DFT results

Crystal	System	Method	r(C–H) for the bond being broken [Å]	Mayer bond order for the C-H bond being cleaved	Length of the forming F–H bond [Å]	BO_Mayer(F–H) of the forming bond
transition state of the gas-phase abstraction Rh(MeCp)(chd) + F → Rh(cyclo[C(CH2)CHCHCHCH])(chd) + HF	doublet path; chd: 1,3-cyclohexadiene	ωB97X-D3(BJ)	1.37	0.53	1.17	0.44